{"compound": "Pd3Ge4", "space_group": "R-3m", "method": "AM05", "density of states within about 0.4 eV of the Fermi energy [states/eV per atom]": 0.384}
{"compound": "CaFe6Ge6", "space_group": "P6/mmm", "system": "Mo substitutional on Fe, 1-in-18 replacement", "method": "HSE06", "remark": "doubtful: it includes the strain energy of another functional's geometry", "energy of substitution [eV]": -0.75}
{"compound": "Ta4WC5", "space_group": "C2/m", "method": "vdW-DF3-opt2", "density of states within about 0.2 eV of the Fermi energy [states/eV per atom]": 0.332}
{"compound": "Zr6Bi2SbO6", "space_group": "Fmmm", "method": "MACE-MPA-0 (machine-learned potential)", "bulk modulus [GPa]": 102}
{"compound": "CoPt2Ni2", "space_group": "I4mm", "system": "Au substitutional on Pt (next to 4 Co, 4 Ni and 4 Pt), 1-in-10 replacement", "method": "PBEsol", "energy of substitution [eV]": 0.62}
{"compound": "IrCu3(10-10) surface", "space_group": "P63/mmc", "system": "13.4-Å-thick slab", "method": "HSE06", "remark": "doubtful: it includes the strain energy of another functional's geometry", "γ_surf [J/m^2]": 2.00}
{"compound": "WRh3(100) surface", "space_group": "Pmmn", "system": "8.6-Å-thick slab", "method": "PBEsol", "γ_surf [J/m^2]": 2.80}
{"compound": "MnCrF5", "space_group": "C2/c", "system": "Ga substitutional on Mn, 1-in-4 replacement", "method": "DD-RSH-CAM", "calculated energy separation between the highest filled and lowest empty states [eV]": 2.473, "total spin magnetic moment of the cell [μ_B]": 28, "highest spin magnetic moment among all atomic sites [μ_B]": 4.459}